r2SCAN run on theta-Al2O3 (space group C2/m), Ga on Al's site next to interstitial H, charge -1, C1 symmetry finished: interatomic distance d_H–Al from the defect H, averaged over 2 adjacent Al atoms = 1.611 Å, total spin moment m_spin = 0 μ_B